DFT results

[DFT (r2SCAN)] Si(111), with one H on each top Si atom, then modified (H replaced by Cl: 7.8 per nm²), recoil ejection of SiCl from the surface, kick along the outward normal to the group SiCl as a whole, which has 3 Si-Si bonds to the surface and whose Si lies 2.06 Å below the highest atom, 1.15 nm² cell at 0 K: mean length of its Si-Si bonds to the surface (before the kick) = 2.35 Å, Si-Cl bond length within the group (before the kick) = 2.06 Å, initial net Bader charge of the group = -0.03 e